Computed values

rhombohedral Al2AsSb (R3m, no. 160) was studied in PET-MAD-S 1.6 (machine-learned potential), where its bulk modulus equals 58 GPa. Within PET-OMat-S (machine-learned potential), tetragonal Ba2TiTaO6 (P4/mmm, no. 123) is found to have a bulk modulus of 158 GPa. monoclinic CrMnB8 (C2/m, no. 12) was studied in MACE-MPA-0 (machine-learned potential), where its bulk modulus equals 300 GPa. Within PBE, trigonal Ga2AlAs3 (P3m1, no. 156) (at the lattice parameters of In2AlAs3) is found to have a bulk modulus of 29 GPa.